Calculated properties

Ni4PtFeMn2 in Cmmm was studied in r2SCAN, where its formation energy equals -0.2 eV per atom.
Within PBEsol, CoCr2Ge (110) in F-43m (6.0 Å thin film) (remark: doubtful: the result may have an error that comes from the set-up or the analysis) is found to have a spin polarisation near the Fermi level of -52.98 %.
Within PBE0, an antimony substitutional on selenium (next to 1 Si and 1 Sn) in SnGe2SiSe8 in P2 (1-in-16 replacement) is found to have a theoretical widest gap near the Fermi level of 1.913 eV, a theoretical gap between filled and empty levels of 1.913 eV, a net spin moment of the cell of 1 μB and a largest spin moment on one atom of 0.354 μB.
Within r2SCAN, Rh3Cr in P-6m2 (remark: doubtful: a missing or small moment may come from starting with too little spin, or none) is found to have a formation energy of 0.0 eV per atom.
Within HSE06@PBE, a two-dimensional (2D) nanosheet of aluminum monoselenide in P6_3mc (4-layer) is found to have an ionization energy of 5.8 eV.
A (110) film of MnCoPtGa (about 8 Å thick, with Ir for the outermost Co) was studied in r2SCAN, where its magnetic moment equals 1.2 μB per atom.
A lead substitutional on antimony in GaTi3Zr3Sb2 in P-62m (1-in-6 replacement) was studied in HSE06, where its density of states within about 0.4 eV of the Fermi level equals 0.375 states/eV per atom.
A neutral Li interstitial in VSn4S5Se5 in P3m1 (45-atom cell) was studied in HSEsol (remark: doubtful: the cells may differ in a second way, such as a distortion that only some of them made, so their differences needn't come from the stated change), where its net spin moment of the cell equals 3.679 μB and its largest spin moment on one atom equals 1.825 μB.